First-principles data

Within DFT-PBE, the (001) facet of face-centered cubic Ir (t$_{film}$ = 11.6 Å) is found to have a work function φ of 5.5 eV. Measurements on it find a work function of 5.67 eV (fcc, single crystal, (001) face).

Within DFT-PBEsol, the (010) facet of TaIrSi (space group Pnma) (t$_{film}$ = 3.8 Å) is found to have a work function φ of 4.8 eV.

Within DFT-r2SCAN, the (100) facet of RuCuAl$_{4}$ (space group I422) (t$_{film}$ = 8.9 Å) is found to have a work function φ of 4.4 eV.

Within DFT-PBE, the (11-20) facet of CoCu (space group P-6m2) (t$_{film}$ = 6.2 Å) is found to have a work function φ of 4.5 eV.